CsRbHfF6 in P-31c by r2SCAN meta-GGA -> atomic volume 23 Å^3/atom
KTlTaBr6 in P-31c by r²SCAN+rVV10 -> average net Bader charge per K atom 0.86 e, average net Bader charge per Tl atom 0.72 e, average net Bader charge per Ta atom 2.07 e, average net Bader charge per Br atom -0.61 e
C17H14FNO3 in P2_1 by HSE06 hybrid DFT -> computed minimum direct band gap 5.06 eV, computed SOC-corrected band gap 5.06 eV
SrLa3VO8 in Cmcm by r2SCAN meta-GGA -> shortest V–O bond length 1.70 Å, shortest La–O bond length 2.36 Å, shortest Sr–O bond length 2.37 Å